{"compound": "Be1 S4 Zn3", "space_group": "I-42m, tetragonal", "method": "B3LYP, of the electrons alone, at long wavelengths", "birefringence": 0.007, "n": 2.262}
{"compound": "As1 O5 P1", "space_group": "P2_12_12_1, orthorhombic", "method": "HSE06, of the electrons alone, at long wavelengths", "birefringence": 0.047, "n": 1.708}
{"compound": "defect chalcopyrite ZnGa2Te4", "method": "r²SCANh, of the electrons alone, at long wavelengths", "birefringence": 0.031, "n": 2.883}
{"compound": "Ti3GeO8", "space_group": "C222", "method": "r²SCAN, of the electrons alone, at long wavelengths", "birefringence": 0.021, "n": 2.329}